Computed values

SrHgSn (P63mc), r2SCAN structure
functional: r²SCAN+SOC + Boltzmann transport with a constant relaxation time
remark: the same calculation in r2SCAN missed its lab check on Hall coefficients for a constant mean free path; its Fermi surface is small, so slight doping could change this greatly
ordinary Hall coefficient R0 at 295 K in a weak field parallel to a (negative for electron-like carriers): -14.3 ×10⁻¹⁰ m³/C
ordinary Hall coefficient R0 in the low-field limit (T = 295 K, H ∥ c, negative for electrons): -245 ×10⁻¹⁰ m³/C
directional mean of the ordinary Hall coefficient for ωcτ ≪ 1 at 295 K (RH < 0 for electrons): -91.3 ×10⁻¹⁰ m³/C